With HSE12s, we obtain for a (110)-oriented film of NbTi (about 10 Å thick, with Al for the outermost Nb) an electronic density of states near the Fermi level (within about 0.2 eV) of 0.845 states/eV per atom.
With DFT-HSE06, we obtain for VTiN (space group P3m1) an electronic density of states near the Fermi level (within about 0.4 eV) of 0.286 states/eV per atom.
With HSE06+D3(BJ), we obtain for TiReMoS3Se3 (space group Cm) (remark: doubtful: it includes the strain energy of another functional's geometry) an energy of mixing ΔE_mix (reference states: TiMo2S3Se3 and TiRe2S3Se3, both in space group Cm) of -22.13 meV atom⁻¹.
Calculations on Mo incorporated on the W sublattice (Mo_W) (next to 8 W) in W3Ta (space group P4/mmm) (1 in 24) with DFT-r2SCAN yield an electronic density of states near the Fermi level (within about 0.4 eV) of 0.383 states/eV per atom.
Calculations on Ni2ZrSi2 (space group Fmmm) with DFT-HSE06 yield a computed band-gap energy of 0.0 eV.
Calculations on Sn2CaO3 (space group Pnma) with r²SCAN+D3(BJ) yield a formation enthalpy of -2.0 eV atom⁻¹.
Calculations on a (010)-oriented Sn4Ni2Ca3 surface (space group C2/m) (6.8 Å film) with MACE-MPA-0 (machine-learned potential) (remark: doubtful: the cell's symmetry or starting geometry may have kept it from a lower structure) yield an E_surf of 0.8 J/m².
With DFT-PBEsol, we obtain for AlGaMgS3Te (space group P1) a compression modulus of 38 GPa.
Calculations on Hf incorporated on the Sn sublattice (Hf_Sn) in SnSb2Te4 (space group R-3m) (1 in 4) with DFT-HSE06 (remark: doubtful: it includes the strain energy of another functional's geometry) yield a substitution energy of -0.3 eV.
With DFT-r2SCAN, we obtain for Au substituting for Mo (11-fold site) in Mo3Al8 (space group C2/m) (11.1% Au) an electronic density of states near the Fermi level (within about 0.4 eV) of 0.252 states/eV per atom.
With DFT-r2SCAN, we obtain for SnPt4Ge3Se4 (space group P1) a hole effective mass (harmonic mean over directions) of 0.310 m_0 and an energy of mixing ΔE_mix (reference states: PtSnSe and PtGeSe, both in space group Pca21) of 17.26 meV atom⁻¹.
With DFT-PBEsol, we obtain for a (010)-oriented Zn2Au2Pd5 surface (space group C2/m) (7.9 Å film) an E_surf of 1.6 J/m².
Calculations on a (100)-oriented film of GaZnCuIr (about 10 Å thick) with DFT-r2SCAN yield a computed band-gap energy of 0.0 eV.
With DFT-HSE06, we obtain for a neutral Ge-site vacancy (V_Ge) in GeSe2 (space group I-42d) (30-atom cell, Ge-rich) (remark: doubtful: it includes the strain energy of another functional's geometry) a formation enthalpy of 2.3 eV.
Calculations on La2C2N4ClF (space group Pm) with DFT-HSE06 yield a computed band-gap energy of 4.5 eV.
Calculations on Mg3Te2Se (space group Immm) with DFT-PBEsol yield a compression modulus of 54 GPa.